{"compound": "Al4 Cu1 Ir2 Mo1", "space_group": "P4mm, no. 99", "method": "GGA-PBEsol", "E_form [eV atom⁻¹]": -0.5}